Calculated properties

## amorphous InGaZnO4, In atom (bonded to 5 O; to 6 O without the defect; 2.50 Å from the defect) at an O vacancy holding two H (charge +2; as one H on metal and a hydroxyl; the missing O was bonded to 3 In and 1 Zn; nearest metals Zn at 1.7 Å, In at 2.2 Å, In at 2.3 Å, In at 2.5 Å and Zn at 3.0 Å)
LAK on r²SCAN geometries results
remark: such values missed their lab check, which had only other elements; a learned potential made the glass
C_Q (e²qQ/h) of ¹¹⁵In: 183 MHz

## amorphous In-Ga-Zn oxide (In:Ga:Zn = 4:2:3), In atom (bonded to 6 O at 2.10 to 2.39 Å), defect-free, quenched sample 1
r2SCAN results
remark: such values missed their lab check, which had only other elements; a learned potential made the glass
C_Q (e²qQ/h) of ¹¹⁵In: -224 MHz
EFG tensor asymmetry: 0.54

## a-InGaO (In:Ga = 1:1), In atom (bonded to 5 O; 3.50 Å from the defect) at an O vacancy holding one H (charge +1; as H on metal; the missing O was bonded to 1 In and 3 Ga; nearest metals Ga at 1.8 Å, In at 2.0 Å, Ga at 2.5 Å, Ga at 2.7 Å and Ga at 3.0 Å)
HSE06 on r²SCAN geometries results
remark: such values missed their lab check, which had only other elements; a learned potential made the glass
C_Q (e²qQ/h) of ¹¹⁵In: -349 MHz

## a-InZnO (In:Zn = 1:1), In atom (bonded to 6 O at 2.14 to 2.32 Å), defect-free, melt-quenched sample 4
LAK on r²SCAN geometries results
remark: such values missed their lab check, which had only other elements; a learned potential made the glass
C_Q (e²qQ/h) of ¹¹⁵In: -99 MHz

## amorphous oxide with a metal composition of In:Ga:Zn = 1:1:4, In atom (with a share of the trapped electrons; neighbours O at 2.10, 2.33 and 2.34 Å; nearest metal Zn at 3.21 Å; 2.38 Å from the defect) at interstitial H (charge -1; as a hydroxyl; nearest metals In at 2.4 Å, Zn at 2.5 Å, In at 2.6 Å, Zn at 2.6 Å and Ga at 3.5 Å)
HSE06 on r²SCAN geometries results
remark: such values missed their lab check, which had only other elements; a learned potential made the glass; it may ionize in a larger cell; metals trap two of the electrons, and in HSE06 such forms are almost never as stable as charge +1
C_Q (e²qQ/h) of ¹¹⁵In: -320 MHz
EFG tensor asymmetry: 0.62

## amorphous In2O3, In atom (bonded to 5 O and 1 H; to 6 O without the defect; 2.10 Å from the defect) at an O vacancy holding two H (charge +2; as one H on metal and a hydroxyl; the missing O was bonded to 4 In; nearest metals In at 2.1 Å, In at 2.5 Å, In at 2.8 Å, In at 2.9 Å and In at 3.5 Å)
LAK on r²SCAN geometries results
remark: such values missed their lab check, which had only other elements; a learned potential made the glass
C_Q (e²qQ/h) of ¹¹⁵In: -194 MHz

## a-InZnO (In:Zn = 1:3), In atom (bonded to 5 O; 3.72 Å from the defect) at an O vacancy holding two H (charge +2; as one H on metal and a hydroxyl; the missing O was bonded to 1 In and 3 Zn; nearest metals Zn at 1.9 Å, Zn at 1.9 Å, In at 2.4 Å, Zn at 2.5 Å and Zn at 3.0 Å)
r2SCAN results
remark: such values missed their lab check, which had only other elements; a learned potential made the glass; the sign means little, as η is near 1
C_Q (e²qQ/h) of ¹¹⁵In: 270 MHz
EFG tensor asymmetry: 0.97

## amorphous oxide with a metal composition of In:Ga:Zn = 3:1:2, In atom (bonded to 5 O at 2.05 to 2.37 Å), defect-free, melt-quenched sample 7
LAK on r²SCAN geometries results
remark: such values missed their lab check, which had only other elements; a learned potential made the glass
C_Q (e²qQ/h) of ¹¹⁵In: 232 MHz

## amorphous In-Ga oxide (In:Ga = 1:2), In atom (bonded to 6 O; 3.66 Å from the defect) at an O vacancy (charge +2; the missing O was bonded to 2 In and 1 Ga; nearest metals Ga at 2.1 Å, In at 2.4 Å, In at 2.7 Å, Ga at 3.0 Å and Ga at 3.4 Å)
LAK on r²SCAN geometries results
remark: such values missed their lab check, which had only other elements; a learned potential made the glass
C_Q (e²qQ/h) of ¹¹⁵In: 167 MHz

## amorphous In-Ga oxide (In:Ga = 3:1), In atom (bonded to 5 O; to 4 O without the defect; 3.12 Å from the defect) at interstitial H (charge +1; as a hydroxyl; nearest metals In at 2.8 Å, Ga at 2.9 Å, In at 2.9 Å, In at 3.1 Å and In at 3.1 Å)
HSE06 on r²SCAN geometries results
remark: such values missed their lab check, which had only other elements; a learned potential made the glass; includes a lasting rearrangement of the glass; the sign means little, as η is near 1
C_Q (e²qQ/h) of ¹¹⁵In: -115 MHz

## amorphous oxide with a metal composition of In:Ga:Zn = 2:1:1, In atom (bonded to 5 O; 3.52 Å from the defect) at an O vacancy holding two H (charge 0; as two H on metals; the missing O was bonded to 1 In, 1 Ga and 1 Zn; nearest metals Zn at 1.5 Å, Ga at 2.0 Å, In at 2.2 Å, Ga at 2.8 Å and Zn at 3.7 Å)
LAK on r²SCAN geometries results
remark: such values missed their lab check, which had only other elements; a learned potential made the glass
C_Q (e²qQ/h) of ¹¹⁵In: -108 MHz

## amorphous oxide with a metal composition of In:Ga:Zn = 5:1:3, In atom (bonded to 6 O; 2.16 Å from the defect) at an O vacancy (charge +2; the missing O was bonded to 4 In; nearest metals In at 2.2 Å, In at 2.4 Å, In at 2.4 Å, In at 2.4 Å and Zn at 3.6 Å)
LAK on r²SCAN geometries results
remark: such values missed their lab check, which had only other elements; a learned potential made the glass
C_Q (e²qQ/h) of ¹¹⁵In: 179 MHz

## amorphous oxide with a metal composition of In:Ga:Zn = 3:1:1, In atom (bonded to 6 O; 3.81 Å from the defect) at an O vacancy (charge 0; the missing O was bonded to 3 In; nearest metals In at 1.9 Å, In at 1.9 Å, In at 2.0 Å, Ga at 3.5 Å and In at 3.8 Å)
LAK on r²SCAN geometries results
remark: such values missed their lab check, which had only other elements; a learned potential made the glass
C_Q (e²qQ/h) of ¹¹⁵In: -138 MHz

## amorphous oxide with a metal composition of In:Ga:Zn = 1:3:2, In atom (bonded to 6 O; 3.55 Å from the defect) at an O vacancy (charge +2; the missing O was bonded to 1 In and 2 Ga; nearest metals Ga at 2.2 Å, In at 2.6 Å, Ga at 3.0 Å, Zn at 3.4 Å and In at 3.5 Å)
HSE06 on r²SCAN geometries results
remark: such values missed their lab check, which had only other elements; a learned potential made the glass; includes a lasting rearrangement of the glass
C_Q (e²qQ/h) of ¹¹⁵In: 132 MHz

## amorphous In-Zn oxide (In:Zn = 5:1), In atom (bonded to 5 O at 2.10 to 2.33 Å), defect-free, quenched sample 1
LAK on r²SCAN geometries results
remark: such values missed their lab check, which had only other elements; a learned potential made the glass
C_Q (e²qQ/h) of ¹¹⁵In: -271 MHz

## amorphous oxide with a metal composition of In:Ga:Zn = 1:1:2, In atom (bonded to 6 O at 2.11 to 2.32 Å), defect-free, melt-quenched sample 4
LAK on r²SCAN geometries results
remark: such values missed their lab check, which had only other elements; a learned potential made the glass
C_Q (e²qQ/h) of ¹¹⁵In: 169 MHz

## amorphous oxide with a metal composition of In:Ga:Zn = 2:1:2, In atom (bonded to 6 O; to 7 O without the defect; 3.26 Å from the defect) at interstitial H (charge +1; as a hydroxyl; nearest metals Ga at 2.3 Å, Ga at 2.5 Å, Zn at 2.7 Å, Ga at 3.3 Å and In at 3.3 Å)
HSE06 on r²SCAN geometries results
remark: such values missed their lab check, which had only other elements; a learned potential made the glass; includes a lasting rearrangement of the glass; the sign means little, as η is near 1
C_Q (e²qQ/h) of ¹¹⁵In: 139 MHz

## amorphous oxide with a metal composition of In:Ga:Zn = 10:1:1, In atom (bonded to 5 O at 2.09 to 2.30 Å), defect-free, melt-quenched sample 3
LAK on r²SCAN geometries results
remark: such values missed their lab check, which had only other elements; a learned potential made the glass; the sign means little, as η is near 1
C_Q (e²qQ/h) of ¹¹⁵In: -168 MHz

## a-InZnO (In:Zn = 2:1), In atom (bonded to 5 O at 2.05 to 2.20 Å), defect-free, melt-quenched sample 2
HSE06 on r²SCAN geometries results
remark: such values missed their lab check, which had only other elements; a learned potential made the glass
C_Q (e²qQ/h) of ¹¹⁵In: 332 MHz